| Crystal | Symmetry | Theory | Remark | Formation energy [eV/atom] |
|---|---|---|---|---|
| TiZnIn2 | P4/mmm | r²SCAN+rVV10 | doubtful: it includes the strain energy of another functional's geometry | -0.2 |
| orthorhombic ordered Hf₀.₂₅Ti₀.₇₅ | Cmcm, #63 | rev-vdW-DF2 | doubtful: it includes the strain energy of another functional's geometry | 0.0 |
| Sr2LaTaO6 | C2/m | DFT-PBEsol | - | -3.2 |
| hexagonal Sc₂AsSe | P6₃/mmc, #194 | DFT-HSE06 | doubtful: it includes the strain energy of another functional's geometry | -1.8 |
| rhombohedral ordered Cd₀.₇₅Zn₀.₂₅Se | R3m, #160 | DFT-PBEsol | - | -0.6 |
| tetragonal Rh₄Ni | I4/m, #87 | DFT-PBEsol | - | 0.0 |
| trigonal Ni₂CuMg₃ | P3̄m1, #164 | PET-OMat-S (machine-learned potential) | - | -0.1 |
| MnRh4 | I4/m | DFT-PBEsol | not the ground state | -0.1 |
| monoclinic Sb₃Al₂AsN₂P₂ | Cm, #8 | vdW-DF-cx | - | 0.0 |
| monoclinic Au₃Cu₂ | C2/m, #12 | r²SCAN+SOC | - | 0.0 |
| HSbS2 | C2/m | HSE06+D3(BJ) | - | -0.3 |
| tetragonal CuHfP₂ | P4/nmm, #129 | vdW-DF-cx | - | -0.8 |